compound & system & functional & remark & result \\
\hline
Ru(0001) with one hcp-bound O atom per four top-layer Ru atoms (2×2 periodicity) & surface Ru atom (bonded to O and 9 Ru, and to Cl of the adsorbate; 1.1 Å below the adsorbate-free surface's top heavy atom; one of 4 alike) beside reacted GeCl4 (split into Cl2Ge (on O and Ru) and 2 × Cl (on Ru)), surface coverage 0.99 nm⁻² & PBEsol ΔSCF on r²SCAN+rVV10 geometries & its lab check passed, but had no case like this; other products may be lower & Ru 3d5/2 XPS peak position on a Fermi-referenced binding-energy scale calibrated with one measured line 280.12 eV; XPS chemical shift of Ru 3d5/2 from the substrate component 0.12 eV \\
RuAl(110) (clean surface) & surface Ru atom (bonded to 6 Al and 4 Ru, and to Cl of the adsorbate; 0.1 Å above the adsorbate-free surface's top heavy atom; one of 4 alike) beside intact adsorbed WCl6, surface coverage 1.00 nm⁻² & RPBE ΔSCF on r²SCAN+rVV10 geometries & its lab check passed, but had no case like this; its calibration, in a metal, may not carry over; at best metastable, as a reacted form is lower & Ru 3d5/2 XPS peak position on a Fermi-referenced binding-energy scale calibrated with one measured line 278.63 eV \\